DFT results

| crystal | space group | case | functional | remark | result |
|---|---|---|---|---|---|
| CuAl<sub>2</sub> | I4/mcm | V_Al–Br complex, Br coordination: 6 Al + 4 Cu | r²SCAN | not checked against measurements; the small cell strains the interstitial, raising its energy | binding energy of interstitial Br to the vacancy (positive if they attract, without zero-point energy) 2.02 eV; binding energy of interstitial Br to the vacancy (positive if they attract, with zero-point energy) 2.03 eV |
| Rh | Fm-3m | Br–vacancy complex, Br in 12-fold Rh coordination | PBEsol on rescaled r²SCAN geometries | not checked against measurements; the small cell strains the interstitial, raising its energy | binding energy of interstitial Br to the vacancy (positive if they attract, without zero-point energy) 6.47 eV; binding energy of interstitial Br to the vacancy (positive if they attract, with zero-point energy from r2SCAN) 6.51 eV |